LAK on r2SCAN geometries predicts that an O atom (bonded to 3 In at 2.08 to 2.18 Å) in amorphous multicomponent oxide with In, Ga and Zn cations in a mole ratio of 3:1:2 (non-defective cell, melt-quench realization 2) (remark: such values missed their lab check; a learned potential made the glass) has an electric quadrupole coupling constant C_Q of the O-17 nucleus of 4.61 MHz. HSE06 on r2SCAN geometries gives an O atom (bonded to 1 In, 1 Ga and 1 Zn; 3.84 Å from the defect) at interstitial H (charge -1; as a hydroxyl; nearest metals Zn at 2.4 Å, Zn at 2.4 Å, Ga at 2.5 Å, In at 2.9 Å and Ga at 2.9 Å) in amorphous InGaZnO<sub>4</sub> with a low mass density of 5.53 g cm⁻³ (remark: such values missed their lab check; a learned potential made the glass; metals trap two of the electrons, and in HSE06 such forms are almost never as stable as charge +1; includes a lasting rearrangement of the glass) an electric quadrupole coupling constant C_Q of the O-17 nucleus of 5.55 MHz.